Computed values

At the SevenNet-l3i5 (machine-learned potential) level, trigonal Co6MgSi4Ge2 (P3m1, #156) (+2% biaxial strain in the (0001) plane) shows an energy relative to the unstrained cell of 9.390 meV/atom and a mean in-plane stress, positive in tension of 5.827 GPa.

According to PET-MAD-S 1.6 (machine-learned potential), Hg2PI (R3m) (remark: doubtful: it includes the strain energy of another functional's geometry) has a formation energy of -0.12 eV/atom.

At the DFT (PBEsol) level, δ-molybdenum mononitride (P63mc, #186) (+1.5% uniaxial strain along [0001]) shows a density of states within about 0.4 eV of the Fermi level of 0.423 states/eV per atom, an energy relative to the unstrained cell of 4.564 meV/atom and a uniaxial stress, positive in tension of 9.438 GPa.

According to RPBE+D3, a 2D slab of Bi2Se2Te has an ionization potential of 5.88 eV.

According to DFT (PBEsol), hexagonal manganese telluride (P63/mmc, #194) (at 4 GPa) has a change in volume of -9.426 %.

At the DFT (PBEsol) level, Ta2NbMoC4 (C2/m) shows a volume of 10.8 Å³/atom.

At the r2SCAN meta-GGA level, trigonal CoIrRu2 (P3m1, #156) (-1% biaxial strain in the (0001) plane) shows a density of states within about 0.4 eV of the Fermi level of 0.890 states/eV per atom, a spin polarisation near the Fermi level of -12.66 % and a largest spin moment on one atom of 2.086 μB.

At the revPBE+D3(BJ) level, CsSrI3 (P1) shows a theoretical band gap of 3.90 eV.